Calculated properties

compound, symmetry, method, result
Mo3B4, Immm, "phonons alone in r2SCAN, at 300 K", "r2SCAN electron mean free path at 300 K, including any spin-orbit correction 3.8 nm; r2SCAN electron-phonon resistivity at 300 K, SOC-corrected where applicable 23.66 μΩ·cm"
TaW, Cmmm, "the Boltzmann equation for a metal (on r2SCAN's electron-phonon coupling, with PBEsol's spin-orbit correction)", "r2SCAN electron mean free path at 300 K, including any spin-orbit correction 9.6 nm; r2SCAN electron-phonon resistivity at 300 K, SOC-corrected where applicable 8.16 μΩ·cm; r2SCAN resistivity of a square wire of width 8 nm at 300 K, including any spin-orbit correction 15.4 μΩ·cm; Drude transport lifetime τtr at T = 300 K 10.7 fs; r2SCAN electrical resistivity anisotropy ratio (max/min, including any SOC correction) 1.02; phonon-limited resistivity at 300 K along the most conductive direction (r2SCAN, with any spin-orbit correction) 8.08 μΩ·cm"
V2InC, P63/mmc, "phonons alone in r2SCAN, at 300 K", "r2SCAN electron mean free path at 300 K, including any spin-orbit correction 5.4 nm; resistivity due to electron-phonon scattering at 300 K 26.49 μΩ·cm"
Al₂O₂Sc₅, "Imma, No. 74", "phonons alone in r2SCAN, at 300 K", "r2SCAN electron mean free path at 300 K, including any spin-orbit correction 3.4 nm; r2SCAN electron-phonon resistivity at 300 K, SOC-corrected where applicable 114.79 μΩ·cm"
In₄LiPd₂, "P4/mmm, No. 123", "phonons alone in r2SCAN, at 300 K", "r2SCAN electron mean free path at 300 K, including any spin-orbit correction 14.6 nm; r2SCAN electron-phonon resistivity at 300 K, SOC-corrected where applicable 7.60 μΩ·cm"
YRhSi, Pnma, "phonons alone in r2SCAN, at 300 K", "r2SCAN electron mean free path at 300 K, including any spin-orbit correction 4.9 nm; r2SCAN electron-phonon resistivity at 300 K, SOC-corrected where applicable 51.67 μΩ·cm"
PdPtTe₃, "R-3m, No. 166", "the Boltzmann equation for a metal (on r2SCAN's electron-phonon coupling, with PBEsol's spin-orbit correction)", "r2SCAN electron mean free path at 300 K, including any spin-orbit correction 7.6 nm; r2SCAN electron-phonon resistivity at 300 K, SOC-corrected where applicable 35.16 μΩ·cm; r2SCAN resistivity of a square wire of width 8 nm at 300 K, including any spin-orbit correction 45.8 μΩ·cm; τ_Drude (300 K, r2SCAN, SOC-corrected where applicable) 11.8 fs; ρ_max/ρ_min over crystal directions 3.06; phonon-limited electrical resistivity at 300 K in the lowest-resistivity direction 27.28 μΩ·cm"
CaIn₄Rh, "Pmma, No. 51", "phonons alone in r2SCAN, at 300 K", "r2SCAN electron mean free path at 300 K, including any spin-orbit correction 17.4 nm; r2SCAN electron-phonon resistivity at 300 K, SOC-corrected where applicable 18.21 μΩ·cm"
HfSiSe, P4/nmm, "the Boltzmann equation for a metal (on r2SCAN's electron-phonon coupling, with PBEsol's spin-orbit correction)", "r2SCAN electron mean free path at 300 K, including any spin-orbit correction 21.5 nm; r2SCAN electron-phonon resistivity at 300 K, SOC-corrected where applicable 17.71 μΩ·cm; r2SCAN resistivity of a square wire of width 8 nm at 300 K, including any spin-orbit correction 46.7 μΩ·cm; τ_Drude (300 K, r2SCAN, SOC-corrected where applicable) 30.7 fs; ρ_max/ρ_min over crystal directions 9.01; phonon-limited electrical resistivity at 300 K in the lowest-resistivity direction 12.46 μΩ·cm"
HfN₄Y₄, "I4/m, No. 87", "the Boltzmann equation for a metal (on r2SCAN's electron-phonon coupling, with PBEsol's spin-orbit correction)", "r2SCAN electron mean free path at 300 K, including any spin-orbit correction 4.7 nm; r2SCAN electron-phonon resistivity at 300 K, SOC-corrected where applicable 47.82 μΩ·cm; r2SCAN resistivity of a square wire of width 8 nm at 300 K, including any spin-orbit correction 60.7 μΩ·cm; τ_Drude (300 K, r2SCAN, SOC-corrected where applicable) 8.8 fs; r2SCAN electrical resistivity anisotropy ratio (max/min, including any SOC correction) 1.03; phonon-limited resistivity at 300 K along the most conductive direction (r2SCAN, with any spin-orbit correction) 47.33 μΩ·cm"
C₂NbW₂, "R-3m, No. 166", "the Boltzmann equation for a metal (on r2SCAN's electron-phonon coupling, with PBEsol's spin-orbit correction)", "r2SCAN electron mean free path at 300 K, including any spin-orbit correction 3.9 nm; resistivity due to electron-phonon scattering at 300 K 26.67 μΩ·cm; r2SCAN resistivity of a square wire of width 8 nm at 300 K, including any spin-orbit correction 32.2 μΩ·cm; τ_Drude (300 K, r2SCAN, SOC-corrected where applicable) 5.8 fs; r2SCAN electrical resistivity anisotropy ratio (max/min, including any SOC correction) 1.53; phonon-limited resistivity at 300 K along the most conductive direction (r2SCAN, with any spin-orbit correction) 23.61 μΩ·cm"
InSbSn, "P3m1, No. 156", "the Boltzmann equation for a metal (on r2SCAN's electron-phonon coupling, with PBEsol's spin-orbit correction)", "r2SCAN electron mean free path at 300 K, including any spin-orbit correction 8.2 nm; r2SCAN electron-phonon resistivity at 300 K, SOC-corrected where applicable 21.13 μΩ·cm; r2SCAN resistivity of a square wire of width 8 nm at 300 K, including any spin-orbit correction 40.8 μΩ·cm; τ_Drude (300 K, r2SCAN, SOC-corrected where applicable) 6.6 fs; ρ_max/ρ_min over crystal directions 1.13; phonon-limited electrical resistivity at 300 K in the lowest-resistivity direction 19.54 μΩ·cm"
KAuCd2, R3m, "the Boltzmann equation for a metal (on r2SCAN's electron-phonon coupling, with PBEsol's spin-orbit correction)", "r2SCAN electron mean free path at 300 K, including any spin-orbit correction 8.8 nm; r2SCAN electron-phonon resistivity at 300 K, SOC-corrected where applicable 20.62 μΩ·cm; r2SCAN resistivity of a square wire of width 8 nm at 300 K, including any spin-orbit correction 24.3 μΩ·cm; Drude transport lifetime τtr at T = 300 K 8.9 fs; r2SCAN electrical resistivity anisotropy ratio (max/min, including any SOC correction) 7.98; phonon-limited resistivity at 300 K along the most conductive direction (r2SCAN, with any spin-orbit correction) 14.60 μΩ·cm"
Mo₇Ta, "Immm, No. 71", "the Boltzmann equation for a metal (on r2SCAN's electron-phonon coupling, with PBEsol's spin-orbit correction)", "r2SCAN electron mean free path at 300 K, including any spin-orbit correction 15.1 nm; r2SCAN electron-phonon resistivity at 300 K, SOC-corrected where applicable 6.47 μΩ·cm; r2SCAN resistivity of a square wire of width 8 nm at 300 K, including any spin-orbit correction 15.2 μΩ·cm; τ_Drude (300 K, r2SCAN, SOC-corrected where applicable) 15.5 fs; r2SCAN electrical resistivity anisotropy ratio (max/min, including any SOC correction) 1.28; phonon-limited resistivity at 300 K along the most conductive direction (r2SCAN, with any spin-orbit correction) 5.90 μΩ·cm"
CGaNb₂ MAX phase, "P6₃/mmc, No. 194", "phonons alone in r2SCAN, at 300 K", "r2SCAN electron mean free path at 300 K, including any spin-orbit correction 6.0 nm; r2SCAN electron-phonon resistivity at 300 K, SOC-corrected where applicable 23.64 μΩ·cm"
N₄ScZr₃, "Pm-3m, No. 221", "phonons alone in r2SCAN, at 300 K", "r2SCAN electron mean free path at 300 K, including any spin-orbit correction 6.7 nm; resistivity due to electron-phonon scattering at 300 K 12.72 μΩ·cm"